Calculated properties

We ran rev-vdW-DF2 on hexagonal ordered W₀.₅Mo₀.₅Te₂ (#187) (under +3.6% shear between [11̄00] and [0001]) and found that its average nearest-neighbor distance is 2.730 Å, its minimum first-shell distance around Mo is 2.727 Å and its longest Mo–X distance (X = first-shell neighbor) is 2.735 Å.

We ran DFT (r2SCAN) on monoclinic Ge₃O₈Ti (#10) (in the Ge₃HfO₈ lattice) and found that its average nearest-neighbor distance is 1.928 Å and its average distance from the Ti site to its 6 nearest neighbors is 1.979 Å.

When HfZr3O8 (Pmm2) (+3% biaxial strain in the (001) plane, other dimensions held) is calculated with DFT-PBE, the average nearest-neighbor distance is 2.100 Å, the minimum first-shell distance around Zr is 2.098 Å and the longest Zr–X distance (X = first-shell neighbor) is 2.110 Å.

When trigonal AlAsGaN (#156) (-3% equibiaxial strain in (0001), other strain components zero) is calculated with DFT-PBEsol, the average nearest-neighbor distance is 2.054 Å, the minimum first-shell distance around As is 2.298 Å and the longest As–X distance (X = first-shell neighbor) is 2.443 Å.

We ran DFT (r2SCAN) on LaY (P3m1) (+1.5% shear strain between [1-100] and [11-20]) and found that its average nearest-neighbor distance is 3.606 Å, its minimum first-shell distance around Y is 3.559 Å and its longest Y–X distance (X = first-shell neighbor) is 3.722 Å.

We ran DFT-PBE on SrCd2Sb2 (P-3m1) (+2.25% biaxial strain in the (10-10) plane, other dimensions held) and found that its average nearest-neighbor distance is 3.035 Å, its minimum first-shell distance around Sb is 2.932 Å and its longest Sb–X distance (X = first-shell neighbor) is 3.475 Å.

When monoclinic Ni₃PtSi₄ (#6) (+2.4% equibiaxial strain in (010), other strain components zero) is calculated with DFT-PBE, the average nearest-neighbor distance is 2.354 Å, the minimum first-shell distance around Ni is 2.299 Å and the longest Ni–X distance (X = first-shell neighbor) is 2.862 Å.

When rhombohedral Ag₄Li₂NiPt (#166) (in the Li₂Mg₄PtNi lattice) is calculated with DFT-PBE, the average nearest-neighbor distance is 2.704 Å and the average distance from the Ag site to its 8 nearest neighbors is 2.770 Å.

We ran DFT-PBE on trigonal LuO₃Y (#156) (+3.6% (0001) biaxial strain) (remark: doubtful) and found that its average nearest-neighbor distance is 2.275 Å and its minimum first-shell distance around O is 2.174 Å.

When cubic AlLaO₆SnTi (#216) (+2% uniaxial deformation along [111]) is calculated with DFT-PBE (remark: doubtful: the cell's symmetry or starting geometry may have kept it from a lower structure), the average nearest-neighbor distance is 2.087 Å, the minimum first-shell distance around Al is 1.921 Å, the longest Al–X distance (X = first-shell neighbor) is 1.922 Å and the ⟨ε_⊥⟩ is -0.463 %.

When tetragonal CdS₅Sn₄ (#139) (+1.5% equibiaxial strain in (001), other strain components zero) is calculated with DFT-PBEsol, the average nearest-neighbor distance is 2.673 Å, the minimum first-shell distance around Cd is 2.598 Å and the longest Cd–X distance (X = first-shell neighbor) is 2.897 Å.

We ran DFT-PBE on tetragonal Co₂Mn₃Ni (#123) (+1.6% equibiaxial strain in (001), other strain components zero) and found that its average nearest-neighbor distance is 2.515 Å, its minimum first-shell distance around Ni is 2.545 Å and its longest Ni–X distance (X = first-shell neighbor) is 2.545 Å.

We ran DFT-PBEsol on orthorhombic BaI₃Rb (#62) (in the RbPbI₃ lattice) and found that its average nearest-neighbor distance is 3.358 Å and its average distance from the Ba site to its 6 nearest neighbors is 3.361 Å.

When Sc2GaBi3 (P-6m2) (-2.25% biaxial strain in the (11-20) plane, other dimensions held) is calculated with DFT-PBE, the average nearest-neighbor distance is 2.946 Å, the minimum first-shell distance around Bi is 2.961 Å and the longest Bi–X distance (X = first-shell neighbor) is 3.156 Å.

When cubic AgS (#216) (in the AgSe lattice) is calculated with DFT-PBE, the average nearest-neighbor distance is 2.583 Å and the average distance from the S site to its 4 nearest neighbors is 2.583 Å.

When Ga5Al3Se8 (P3m1) (+3.38% shear strain between [1-100] and [0001]) is calculated with PBE+D3(BJ), the average nearest-neighbor distance is 2.467 Å, the minimum first-shell distance around Al is 2.457 Å and the longest Al–X distance (X = first-shell neighbor) is 2.494 Å.

When rhombohedral CHfNTa (#160) (in the HfZrCN lattice) is calculated with DFT (r2SCAN), the average nearest-neighbor distance is 2.280 Å and the average distance from the Ta site to its 6 nearest neighbors is 2.292 Å.

When tetragonal Al₂GaInN₄ (#82) (uniaxial [100] strain of +2.4%, laterally clamped) is calculated with DFT (LDA), the average nearest-neighbor distance is 1.933 Å, the minimum first-shell distance around In is 2.129 Å and the longest In–X distance (X = first-shell neighbor) is 2.130 Å.

When K4SbTaO6 (P3) (-4.5% uniaxial strain along [0001], other dimensions held) is calculated with DFT-PBE, the average nearest-neighbor distance is 2.187 Å, the minimum first-shell distance around K is 2.541 Å and the longest K–X distance (X = first-shell neighbor) is 3.563 Å.

We ran DFT-PBEsol on tetragonal LuO₄Ta (#115) (in the ScTaO₄ lattice) and found that its average nearest-neighbor distance is 2.060 Å and its average distance from the Lu site to its 4 nearest neighbors is 2.113 Å.

We ran DFT (r2SCAN) on W6Mo (R-3) (+4.5% biaxial strain in the (0001) plane, other dimensions held) and found that its average nearest-neighbor distance is 2.742 Å, its minimum first-shell distance around W is 2.742 Å and its longest W–X distance (X = first-shell neighbor) is 2.862 Å.

We ran DFT-PBEsol on ilmenite-type GeMnO₃ (#148) (uniaxial [0001] strain of +2%, laterally clamped) and found that its average nearest-neighbor distance is 1.936 Å, its minimum first-shell distance around O is 1.899 Å and its longest O–X distance (X = first-shell neighbor) is 2.088 Å.

We ran DFT-PBEsol on monoclinic S₄SnTi (#7) (in the ZrSnS₄ lattice) and found that its average nearest-neighbor distance is 2.458 Å and its average distance from the Ti site to its 7 nearest neighbors is 2.542 Å.

We ran DFT-PBEsol on monoclinic ordered Sn₀.₅Ge₀.₅O₂ (#14) (+1.6% equibiaxial strain in (001), other strain components zero) and found that its average nearest-neighbor distance is 1.939 Å, its minimum first-shell distance around Ge is 1.882 Å and its longest Ge–X distance (X = first-shell neighbor) is 2.007 Å.

We ran DFT-PBE on Hf6AlSiC4 (P-6m2) (on the lattice of Ti6AlSiC4) and found that its average nearest-neighbor distance is 2.245 Å and its average first-shell bond length around the Hf site is 2.180 Å.

We ran DFT (r2SCAN) on SnZr2CGe2 (I-4m2) (-4.5% biaxial strain in the (001) plane, other dimensions held) and found that its average nearest-neighbor distance is 2.335 Å, its minimum first-shell distance around Ge is 2.529 Å and its longest Ge–X distance (X = first-shell neighbor) is 2.632 Å.

We ran PBE+D3(BJ) on VSnSe4 (P2/m) (on the lattice of VSnS4) and found that its average nearest-neighbor distance is 2.489 Å and its average distance from the Se site to its 3 nearest neighbors is 2.557 Å.

We ran DFT-PBEsol on W2GeSi3 (Amm2) (-2.25% biaxial strain in the (001) plane, other dimensions held) and found that its average nearest-neighbor distance is 2.577 Å, its minimum first-shell distance around Si is 2.565 Å and its longest Si–X distance (X = first-shell neighbor) is 2.694 Å.

We ran DFT-PBE on MoSi2-type CuHf₂ (#139) (in the Hf₂Pd lattice) and found that its average nearest-neighbor distance is 2.879 Å and its average distance from the Cu site to its 8 nearest neighbors is 2.879 Å.

When a sheet of ScSbSeSTe (+2% biaxial strain in its plane) is calculated with DFT-PBE, the average nearest-neighbor distance is 2.724 Å, the geometric thickness (center to center of the outermost atoms) is 6.696 Å, the minimum first-shell distance around Se is 2.665 Å and the longest Se–X distance (X = first-shell neighbor) is 2.844 Å.

When monoclinic Pb₇SeTe₆ (#12) (+1.6% equibiaxial strain in (001), other strain components zero) is calculated with DFT-PBEsol, the average nearest-neighbor distance is 3.197 Å, the minimum first-shell distance around Pb is 3.126 Å and the longest Pb–X distance (X = first-shell neighbor) is 3.293 Å.

When MnCuTe2 (P-3m1) (+4.5% shear strain between [11-20] and [0001]) is calculated with DFT-PBE, the average nearest-neighbor distance is 2.758 Å, the minimum first-shell distance around Cu is 2.746 Å and the longest Cu–X distance (X = first-shell neighbor) is 2.964 Å.